* Rh (Fm-3m), Ca on Rh's site: DFT-r2SCAN Bader charge of Ca 1.20 e, magnetic moment of Ca 0 μB, relaxation volume 7.6 Å³, shortest Ca-Rh distance 2.75 Å